Simulation summary

Crystal & Symmetry & Case & Method & Remark & Result \\
\hline
monoclinic ZrO2 & P21/c & Ir on Zr's site, charge 0, spin 1/2, about C1 symmetry, nucleus: Zr with 7 O at 2.06 to 2.32 Å, 3.36 Å from the atom with the most spin & HSE & not checked against measurements & ⁹¹Zr quadrupole coupling constant C$_{Q}$ -25.0 MHz; η 0.33 \\
HfZrO4 & Pc & Al on Hf's site next to Sc on Hf's site, polar orthorhombic phase, Hf and Zr in alternate (001) planes, charge -1, spin 1/2, about C1 symmetry, nucleus: Zr with 7 O at 2.02 to 2.33 Å, 2.33 Å from the atom with the most spin & DD-PBE0 on HSE06 geometries & this charge is never the stable one & ⁹¹Zr quadrupole coupling constant C$_{Q}$ -45.0 MHz; Voronoi spin population of the atom -0.007 electrons \\